## V2MnRu5 (I4/mmm, no. 139)
r2SCAN + spin-orbit coupling results
manganese orbital moment m_orb for S ∥ c: 0.025 μB
Mn orbital moment for magnetization along the a axis: 0.030 μB

## Zr4Fe5Al (P4/mmm, no. 123)
r2SCAN + spin-orbit coupling results
aluminum orbital moment m_orb for S ∥ c: -0.002 μB
Al orbital moment for magnetization along the a axis: -0.002 μB

## Mn2FeSnO6 (P1, no. 1)
r2SCAN + spin-orbit coupling results
orbital moment μL of Fe for spins parallel to [1 0.93 0.61]: 0.022 μB
orbital moment μL of Fe for spins parallel to [−0.29 −0.27 1]: 0.023 μB

## Bi2MnCrO6 (P1, no. 1)
r2SCAN + spin-orbit coupling results
orbital moment μL of Mn for spins parallel to [0.57 0.54 1]: -0.023 μB
orbital moment μL of Cr for spins parallel to [0.57 0.54 1]: -0.029 μB
orbital moment μL of Mn for spins parallel to [1 −0.78 −0.10]: -0.004 μB
orbital moment μL of Cr for spins parallel to [1 −0.78 −0.10]: -0.029 μB